{"formula": "Na2Mn2CrS6", "sg": "C2/m", "xc": "r2SCAN", "on-site magnetic moment m_Mn [μB]": 3.47, "on-site magnetic moment m_Cr [μB]": 2.74}
{"formula": "Ba3Mg9Zn2", "sg": "Immm", "xc": "r2SCAN", "width of the hyperbolic region [eV]": 0.00, "mean ε2 over 800–2500 nm (interband only, no Drude term)": 45}